According to r2SCAN, V2TaNbSi4 (Pmm2, #25) (remark: doubtful: it includes the strain energy of another functional's geometry) has a formation enthalpy of -0.3 eV atom⁻¹.